DFT results

With MACE-MPA-0 (machine-learned potential), we obtain for HfO$_{8}$Zr$_{3}$ (R$\bar{3}$m, rhombohedral) (remark: without LO-TO splitting) a highest optical phonon frequency at Γ of 648 cm⁻¹.
With DFT-PBEsol, we obtain for tetragonal calcium titanium oxide perovskite (remark: without LO-TO splitting) a highest optical phonon frequency at Γ of 828 cm⁻¹.
Calculations on Co$_{2}$Mg$_{3}$Y$_{2}$ (Cmmm, orthorhombic) with hybrid DFT (HSE06) (remark: without LO-TO splitting) yield a highest optical phonon frequency at Γ of 241 cm⁻¹.
With DFT-PBEsol, we obtain for Ge$_{2}$RuZr$_{2}$ (P4/mbm, tetragonal) (remark: without LO-TO splitting) a highest optical phonon frequency at Γ of 287 cm⁻¹.
Calculations on AsIn$_{6}$N$_{5}$ (P31m, trigonal) with SevenNet-l3i5 (machine-learned potential) (remark: without LO-TO splitting) yield a highest optical phonon frequency at Γ of 499 cm⁻¹.
Calculations on Ag$_{2}$BaHfSe$_{4}$ (I222, orthorhombic) with DFT-PBEsol (remark: without LO-TO splitting) yield a highest optical phonon frequency at Γ of 230 cm⁻¹.
With SevenNet-0 (machine-learned potential), we obtain for LiTlTiF6 (P312) (remark: without LO-TO splitting) a highest optical phonon frequency at Γ of 549 cm⁻¹.
With DFT-PBEsol, we obtain for La4PdO8 (Cmmm) (remark: without LO-TO splitting) a highest optical phonon frequency at Γ of 664 cm⁻¹.
With PET-MAD-S 1.6 (machine-learned potential), we obtain for C$_{2}$Ge$_{2}$PbSi$_{3}$ (P$\bar{4}$m2, tetragonal) (remark: without LO-TO splitting) a highest optical phonon frequency at Γ of 824 cm⁻¹.
With EAM (force field), we obtain for AgAl$_{2}$CuPd$_{4}$ (R$\bar{3}$m, rhombohedral) (remark: without LO-TO splitting) a highest optical phonon frequency at Γ of 243 cm⁻¹.
With PET-OMat-S (machine-learned potential), we obtain for Co$_{3}$FeNi$_{4}$ (Cm, monoclinic) (remark: without LO-TO splitting) a highest optical phonon frequency at Γ of 288 cm⁻¹.
Calculations on Nb$_{9}$V (P4/mmm, tetragonal) with MACE-MPA-0 (machine-learned potential) (remark: without LO-TO splitting) yield a highest optical phonon frequency at Γ of 219 cm⁻¹.
With PET-OMat-S (machine-learned potential), we obtain for CrMgRh$_{2}$ (P4/mmm, tetragonal) (remark: without LO-TO splitting) a highest optical phonon frequency at Γ of 303 cm⁻¹.
Calculations on Mg$_{3}$N$_{4}$SiSr (Cm, monoclinic) with DFT-PBEsol (remark: without LO-TO splitting) yield a highest optical phonon frequency at Γ of 856 cm⁻¹.
With PET-MAD-S 1.6 (machine-learned potential), we obtain for In$_{2}$N$_{5}$Sc$_{3}$ (Immm, orthorhombic) (remark: without LO-TO splitting) a highest optical phonon frequency at Γ of 640 cm⁻¹.
Calculations on Pb2CaNSb (P4/mmm) with PET-OMat-S (machine-learned potential) (remark: without LO-TO splitting) yield a highest optical phonon frequency at Γ of 367 cm⁻¹.
With DFT-PBEsol, we obtain for Cs$_{3}$I$_{4}$Rb (Im$\bar{3}$m, cubic) (remark: without LO-TO splitting) a highest optical phonon frequency at Γ of 71 cm⁻¹.
With DFT-PBEsol, we obtain for NiV$_{8}$ (I4/mmm, tetragonal) (remark: without LO-TO splitting) a highest optical phonon frequency at Γ of 312 cm⁻¹.
Calculations on Fe$_{3}$PW$_{2}$ (P6$_{3}$/mmc, hexagonal) with PET-OMat-S (machine-learned potential) (remark: without LO-TO splitting) yield a highest optical phonon frequency at Γ of 445 cm⁻¹.
Calculations on magnesium boron nitride (P4/mmm, tetragonal) with DFT (r2SCAN) (remark: without LO-TO splitting) yield a highest optical phonon frequency at Γ of 1777 cm⁻¹.
Calculations on O$_{5}$V$_{4}$ (I4/m, tetragonal) with PET-OMat-S (machine-learned potential) (remark: without LO-TO splitting) yield a highest optical phonon frequency at Γ of 449 cm⁻¹.
With SevenNet-l3i5 (machine-learned potential), we obtain for IrW$_{5}$ (Cmmm, orthorhombic) (remark: without LO-TO splitting) a highest optical phonon frequency at Γ of 200 cm⁻¹.
Calculations on BiKMg (P4/nmm, tetragonal) with PET-OMAD-S+D3(BJ) (machine-learned potential) (remark: without LO-TO splitting) yield a highest optical phonon frequency at Γ of 256 cm⁻¹.
With EAM (force field), we obtain for Co$_{13}$Ti$_{3}$ (P$\bar{6}$m2, hexagonal) (remark: without LO-TO splitting) a highest optical phonon frequency at Γ of 348 cm⁻¹.
Calculations on Li$_{2}$S$_{4}$SbY (I$\bar{4}$m2, tetragonal) with DFT-PBEsol (remark: without LO-TO splitting) yield a highest optical phonon frequency at Γ of 284 cm⁻¹.
With SevenNet-l3i5 (machine-learned potential), we obtain for BaGa$_{2}$H$_{10}$Sr (Imm2, orthorhombic) (remark: without LO-TO splitting) a highest optical phonon frequency at Γ of 2111 cm⁻¹.
Calculations on Pb2BeZnSe4 (Pmmm) with MACE-MPA-0 (machine-learned potential) (remark: without LO-TO splitting) yield a highest optical phonon frequency at Γ of 209 cm⁻¹.
With PET-OMat-S (machine-learned potential), we obtain for As$_{4}$Pt$_{4}$Zr$_{3}$ (I$\bar{4}$2m, tetragonal) (remark: without LO-TO splitting) a highest optical phonon frequency at Γ of 230 cm⁻¹.
With DFT-PBEsol, we obtain for CrGe$_{4}$NiY$_{2}$ (Amm2, orthorhombic) (remark: not the ground state; without LO-TO splitting) a highest optical phonon frequency at Γ of 312 cm⁻¹.
Calculations on Cd$_{2}$P$_{4}$Sr$_{3}$ (C2/m, monoclinic) with DFT (r2SCAN) (remark: without LO-TO splitting) yield a highest optical phonon frequency at Γ of 400 cm⁻¹.
With HISS, we obtain for Li$_{4}$O$_{4}$Pt (I4/m, tetragonal) (remark: doubtful: it relaxed to a cell whose proportions differ from the given one's by over 8%; without LO-TO splitting) a highest optical phonon frequency at Γ of 754 cm⁻¹.
With MACE-MPA-0 (machine-learned potential), we obtain for C1 Mn3 N2 Ti9 (P-3m1, No. 164) (remark: without LO-TO splitting) a highest optical phonon frequency at Γ of 632 cm⁻¹.